DFT results

near-interface oxygen vacancy in a-SiO2/a-InGaZnO4, site with 2 In and 1 Si neighbors in amorphous SiO2, 0.1 Å away from interface 2 by HSE06 hybrid DFT (remark: one site in one model) => total spin moment in charge state +1 1 μB, minimum In–In distance across the vacancy (q = +1) 3.73 Å, highest Hirshfeld atomic spin density, on Si, q = +1 0.49 μB
Si DB (back bonds: 2 Si, 1 O) + H near the Al2O3/Si(001) interface, 0.6 Å from the bottom Al2O3/Si(001) interface (interface 2), on the Si side by HSE06 hybrid DFT (remark: one site in one model) => total spin moment in charge state 0 0.00 μB
missing O atom with H added, near the boundary of amorphous Al2O3 on amorphous SiO2, 1.2 Å into the a-Al2O3 from interface 1 by HSE06 hybrid DFT (remark: one site in one model) => total spin moment in charge state -1 0.00 μB, shortest bond distance from the H atom, to a neighbouring Al, charge state -1 1.714 Å, atomic charge of H in the intrinsic atomic orbital basis, charge state -1 -0.27 e
one Br atom on free-standing monolayer h-BN with a divacancy, at the TS for diffusion through the layer by rev-vdW-DF2 on r²SCAN+rVV10 geometries (remark: bonds of the sheet break open) => net spin magnetisation 1 μB
missing O atom with N added, near the boundary of amorphous Al2O3 on amorphous InGa3Zn2O8, 0.4 Å into the a-Al2O3 from interface 2 by HSE06 hybrid DFT (remark: one site in one model) => total spin moment in charge state +4 1 μB, shortest bond distance from the N atom, to a neighbouring O, charge state +4 1.307 Å, atomic charge of N in the intrinsic atomic orbital basis, charge state +4 0.04 e, highest Hirshfeld atomic spin density, on N, q = +4 0.58 μB
interstitial H near the interfaces of Hf0.5Zr0.5O2 on an interfacial SiO2 layer on Si(001), 1.4 Å into the amorphous Hf0.5Zr0.5O2 from interface 3, the second interface of SiO2 with Hf0.5Zr0.5O2, bonded to 1 O at charge +1, bonded to 1 Hf + 1 Zr at charge -1 by HSE06 hybrid DFT (remark: one site in one model) => total spin moment in charge state +1 0.00 μB, shortest bond distance from the H atom, to a neighbouring O, charge state +1 0.976 Å, atomic charge of H in the intrinsic atomic orbital basis, charge state +1 0.39 e
Ge dangling bond (backed by three O) with P in place of the Ge near the interface of nitrided GeO2 on Ge(001), 5.1 Å into the a-GeO2 from interface 1 by HSE06 hybrid DFT (remark: one site in one model) => total spin moment in charge state +1 1 μB, shortest bond distance from the P atom, to a neighbouring O, charge state +1 1.52 Å, atomic charge of P in the intrinsic atomic orbital basis, charge state +1 1.77 e, highest Hirshfeld atomic spin density, on P, q = +1 0.59 μB
one N2 molecule on free-standing pristine monolayer 1H-MoS2, physisorbed configuration by r²SCAN+rVV10 => net spin magnetisation 0.00 μB